r2SCAN with semicore states run on a-InGaZnO4 at a low density of 4.75 g/cm³, Zn atom (bonded to 3 O at 1.81 to 2.01 Å), pristine structure from quench run 8 (remark: such values missed their lab check; a learned potential made the glass; the sign means little, as η is near 1) finished: ⁶⁷Zn NMR quadrupolar coupling parameter C_Q = -49.1 MHz